| compound | case | theory | remark | result |
|---|---|---|---|---|
| GaAs(110) (clean surface) | Cl atom (bonded to Cl) of intact adsorbed Cl2, coverage 0.74 per nm² | r2SCAN on r2SCAN+rVV10 geometries | at best metastable, as a reacted form is lower; less sure, as electrons probably drifted into a level that the hole pulls down | Bader charge on Cl in the core-hole state, including the charge of the hole 0.10 e; gain in QTAIM electron population of the adsorbate due to the core hole (exaggerates the charge transfer) 0.74 |
| HfO2 (amorphous, 6.7 surface OH per nm²) | Cl atom (bonded to Si, and to Hf of the surface) of intact adsorbed Si2Cl6, coverage 0.84 per nm² | r2SCAN on r2SCAN+rVV10 geometries | one small patch, and a learned potential made the glass; at best metastable, as a reacted form is lower | ground-state Bader charge of Cl -0.72 e; Bader charge on Cl in the core-hole state, including the charge of the hole -0.01 e; gain in QTAIM electron population of the adsorbate due to the core hole (exaggerates the charge transfer) 0.16 |
| (2×1)-reconstructed Si0.5Ge0.5(100) with each dimer atom capped by a single H | Cl atom (in Cl3Si; bonded to Si; one of 3 alike) of the adsorbed product of the step Si-H* + SiCl4 → Si-SiCl3* + HCl, coverage 0.82 per nm² | r2SCAN on r2SCAN+rVV10 geometries | one random arrangement of the alloy; the product may have lower forms | ground-state Bader charge of Cl -0.74 e; Bader charge on Cl in the core-hole state, including the charge of the hole 0.00 e; gain in QTAIM electron population of the adsorbate due to the core hole (exaggerates the charge transfer) 0.33 |
| bare anatase TiO2(101) | Cl atom (in Cl2HSi; bonded to Si, and to Ti of the surface; one of 2 alike) of reacted SiHCl3 (split into Cl2HSi (on O and Ti) and Cl (on Ti)), coverage 0.86 per nm² | r2SCAN on r2SCAN+rVV10 geometries | other products may be lower | ground-state Bader charge of Cl -0.74 e; Bader charge on Cl in the core-hole state, including the charge of the hole 0.01 e; gain in QTAIM electron population of the adsorbate due to the core hole (exaggerates the charge transfer) 0.16 |